Calculated properties

We ran GFN1-xTB (tight binding) on SnSiGe2 (R3m) (+1% biaxial strain parallel to (0001)) and found that its strain-induced change in total energy is 1.830 meV atom⁻¹ and its average of the two in-plane principal stresses (tension taken as positive) is 1.169 GPa.